| Formula | Symmetry | Case | Theory | Remark | Result |
|---|---|---|---|---|---|
| ordered Li$_{0.5}$Rb$_{0.5}$NaSe | P4mm, #99 | - | HSE | - | theoretical direct band gap 2.577 eV |
| Al$_{2}$NP | Pmc2$_{1}$, #26 | - | M06-HF | - | theoretical band gap E$_{g}$ 5.94 eV |
| ordered Sc$_{0.5}$In$_{0.5}$N | P3m1, #156 | pressure: 4 GPa | HSE | - | theoretical band gap E$_{g}$ 2.56 eV |
| ZnGaAsS | R3m, #160 | (0001) in-plane biaxial strain of +1.5% | r²SCAN | - | E$_{strained}$ − E$_{unstrained}$ 4.572 meV/atom; average in-plane normal stress (+ tensile, − compressive) 2.375 GPa |
| NaAgF2 | P21/m | +2% uniaxial strain along [100], other dimensions held | DD-RSH-CAM | - | theoretical band gap E$_{g}$ 5.65 eV |
| Ti$_{2}$AlAg | P4/mmm, #123 | - | N12 | - | D(E) averaged from about 0.2 eV below to about 0.2 eV above E$_{F}$ 1.268 states/eV per atom; mean Fermi speed 2.844 10⁵ m/s; C$_{11}$ 136.9 GPa; C$_{12}$ 92.69 GPa; C$_{13}$ 107.9 GPa; C$_{33}$ 154.9 GPa |
| Sc$_{3}$GaO | Pm-3m, #221 | - | r²SCAN | - | volume per atom 16.3 Å^3/atom |
| ZrAuGa | F-43m, #216 | [001] axis strained by +1.5%, remaining dimensions unchanged | r²SCAN | - | average distance from each atom to its closest neighbor 2.726 Å; shortest bond length from Au to its first coordination sphere 2.726 Å; maximum distance from Au to its first-shell neighbors 2.726 Å |
| ordered Zn$_{0.5}$Cd$_{0.5}$S$_{0.25}$Te$_{0.75}$ | C2, #5 | - | AM05 | - | theoretical band gap E$_{g}$ 0.87 eV |
| Hg$_{3}$SSe$_{2}$ | Cmc2$_{1}$, #36 | - | r²SCAN+rVV10 | - | volume per atom 27.8 Å^3/atom |
| ordered ZnSe$_{0.25}$S$_{0.5}$Te$_{0.25}$ | I-4, #82 | - | r²SCAN | - | total (electronic + ionic) dielectric constant 9.6 |
| Sc$_{4}$AgZn | P4/mmm, #123 | - | r²SCAN | - | out-of-plane (c-axis) ρλ product 17.92 10⁻¹⁶ Ω m² |
| CsIrTe2 | R-3m | +2.25% uniaxial strain along [0001], other dimensions held | r²SCAN+D3(BJ)-ATM | doubtful | total (electronic + ionic) dielectric constant 13.4 |
| KNaIn2Si2 | P4mm | - | GGA-PBEsol | doubtful | D(E) averaged from about 0.2 eV below to about 0.2 eV above E$_{F}$ 0.176 states/eV per atom |
| LuInNb2O8 | Cm | - | r²SCAN | - | volume per atom 14.5 Å^3/atom |
| MgBeGe$_{2}$P$_{4}$ | I-4, #82 | (110) in-plane biaxial strain of +2% | PET-OMAD-S (machine-learned potential) | without LO-TO splitting | top zone-centre optical mode 517 cm-1 |
| ScGa$_{5}$N$_{6}$ | P-4m2, #115 | - | r²SCAN | - | minimum optical phonon frequency ω$_{min}$ at the Γ point (imaginary modes negative) 105.7 cm-1; mean phonon thermal conductivity κ$_{ph}$ at a temperature of 300 K 80.42 W/m-K; κ$_{ph}$(300 K) perpendicular to the c axis 98.56 W/m-K; c-axis κ$_{lat}$ at 300 K 44.14 W/m-K; mean κ$_{lat}$ of the monoisotopic crystal at T = 300 K 89.48 W/m-K |
| VCoGe | P6$_{3}$/mmc, #194 | -2.4% (0001) biaxial strain, out-of-plane dimension fixed | WC | doubtful: the average over energy may be far from the value at the Fermi level itself, and can even change the other way | D(E) averaged from about 0.2 eV below to about 0.2 eV above E$_{F}$ 1.012 states/eV per atom |
| Nb$_{2}$PtNi | I4/mmm, #139 | - | r²SCAN | - | phonon contribution to the basal-plane electrical resistivity at 300 K 13.47 μΩ-cm; c-axis ρ$_{e}$-ph at 300 K 12.15 μΩ-cm; dimensionless electron–phonon coupling λ$_{el}$-ph 0.423; electron mean free path at 300 K 6.706 nm |
| BaY$_{2}$O$_{4}$ (barium yttrium oxide) | Fd-3m, #227 | (110) in-plane biaxial strain of +1.5% | GGA-PBEsol | - | volume per atom 17.5 Å^3/atom |
| ordered Sr$_{0.25}$Ca$_{0.75}$Cl$_{2}$ | Pm-3m, #221 | - | rVV10 | - | volume per atom 25.8 Å^3/atom |
| YCuPdIn | F-43m | - | PET-OMat-S (machine-learned potential) | - | ΔH$_{f}$ -0.55 eV per atom |
| BaPdGe$_{3}$ | I4mm, #107 | - | MS0 | - | D(E) averaged from about 0.2 eV below to about 0.2 eV above E$_{F}$ 0.376 states/eV per atom |
| KTlCu$_{2}$BrCl$_{3}$ | P1, #1 | - | HSE | - | bulk modulus K 8 GPa |
| HfRu$_{2}$Cd | P4/mmm, #123 | - | HSE | - | minimum optical phonon frequency ω$_{min}$ at the Γ point (imaginary modes negative) 90.43 cm-1 |
| Ba$_{2}$MnO$_{2}$Cl$_{2}$ | I4/mmm, #139 | - | r²SCAN | not the ground state | magnetic moment per atom 0.71 μB per atom |
| BAl$_{2}$N$_{3}$ | Cc, #9 | (100) in-plane biaxial strain of -1% | GGA-PBEsol | without LO-TO splitting | top zone-centre optical mode 870 cm-1 |
| BaSrZn | P4/mmm, #123 | - | r²SCAN | - | out-of-plane (c-axis) ρλ product 29.80 10⁻¹⁶ Ω m² |
| Cs$_{2}$ZnF$_{5}$ | P4/mmm, #123 | (001) in-plane biaxial strain of -1% | LDA | - | minimum optical phonon frequency ω$_{min}$ at the Γ point (imaginary modes negative) 64.87 cm-1 |
| GeSi$_{2}$ | I4$_{1}$/amd, #141 | (001) in-plane biaxial strain of +2.4% | PET-OMat-S (machine-learned potential) | - | volume per atom 22.0 Å^3/atom |
| TiCr$_{5}$Ga$_{2}$ | P-4m2, #115 | - | HSE | without LO-TO splitting | top zone-centre optical mode 372 cm-1 |
| La2InSi | Amm2 | - | r²SCAN | - | electrical resistivity at 300 K 107.8 μΩ-cm |